Computed values

Calculations on AgZn2InTe4 (I-42m) (wavelength: 248) with HSE06 with independent particles, at long wavelengths yield a long-wave refractive index by independent particles on HSE06's bands of 2.75 and a long-wave birefringence by independent particles on HSE06's bands of 0.006.

With HSE06 with independent particles, at long wavelengths, we obtain for ThPb2S4 (I-42d) (wavelength: 193) a long-wave refractive index by independent particles on HSE06's bands of 3.07 and a long-wave birefringence by independent particles on HSE06's bands of 0.060.

Calculations on Pt2LaNaO6 (Pmn21) (wavelength: 193) with HSE06 with independent particles, at long wavelengths yield a long-wave refractive index by independent particles on HSE06's bands of 2.66 and a long-wave birefringence by independent particles on HSE06's bands of 0.057.

With HSE06 with independent particles, at long wavelengths, we obtain for Li2Ba3Te2F4 (I4/mmm) (wavelength: 193) a long-wave refractive index by independent particles on HSE06's bands of 1.98 and a long-wave birefringence by independent particles on HSE06's bands of 0.053.

With HSE06 with independent particles, at long wavelengths, we obtain for Pr2BaTe2F4 (I4/mmm) (wavelength: 193) a long-wave refractive index by independent particles on HSE06's bands of 2.41 and a long-wave birefringence by independent particles on HSE06's bands of 0.244.

Calculations on Zn2CuCa2AsP2 (P63mc) (wavelength: 248) with HSE06 with independent particles, at long wavelengths yield a long-wave refractive index by independent particles on HSE06's bands of 3.04 and a long-wave birefringence by independent particles on HSE06's bands of 0.003.

With HSE06 with independent particles, at long wavelengths, we obtain for PdO2 (Pbcn) (wavelength: 248) a long-wave refractive index by independent particles on HSE06's bands of 3.12 and a long-wave birefringence by independent particles on HSE06's bands of 0.125.

Calculations on Lu2Pb3O6 (R-3c) (wavelength: 193) with HSE06 with independent particles, at long wavelengths yield a long-wave refractive index by independent particles on HSE06's bands of 2.22 and a long-wave birefringence by independent particles on HSE06's bands of 0.029.

Calculations on CsFeF6 (Cmmm) (wavelength: 193) with HSE06 with independent particles, at long wavelengths yield a long-wave refractive index by independent particles on HSE06's bands of 1.70 and a long-wave birefringence by independent particles on HSE06's bands of 0.010.

Calculations on CsSi8H (P21/m) (wavelength: 193) with HSE06 with independent particles, at long wavelengths yield a long-wave refractive index by independent particles on HSE06's bands of 3.06 and a long-wave birefringence by independent particles on HSE06's bands of 0.050.

With HSE06 with independent particles, at long wavelengths, we obtain for NiMgO3 (R-3) (wavelength: 193) a long-wave refractive index by independent particles on HSE06's bands of 2.47 and a long-wave birefringence by independent particles on HSE06's bands of 0.103.

With HSE06 with independent particles, at long wavelengths, we obtain for WCs2Se2S2 (Pnma) (wavelength: 589) a long-wave refractive index by independent particles on HSE06's bands of 2.16 and a long-wave birefringence by independent particles on HSE06's bands of 0.081.

Calculations on LiSbS2 (R-3m) (wavelength: 248) with HSE06 with independent particles, at long wavelengths yield a long-wave refractive index by independent particles on HSE06's bands of 3.18 and a long-wave birefringence by independent particles on HSE06's bands of 0.216.

With HSE06 with independent particles, at long wavelengths, we obtain for TeO2 (Pbcn) (wavelength: 193) a long-wave refractive index by independent particles on HSE06's bands of 1.97 and a long-wave birefringence by independent particles on HSE06's bands of 0.277. In experiments on TeO2 (P41212), the refractive index is 2.26 (at 633 nm). In experiments on TeO2 (tellurite, Pbca), the size of the birefringence is 0.35 (single crystal, at 671 nm).

Calculations on PdTlF5 (P212121) (wavelength: 193) with HSE06 with independent particles, at long wavelengths yield a long-wave refractive index by independent particles on HSE06's bands of 1.92 and a long-wave birefringence by independent particles on HSE06's bands of 0.081.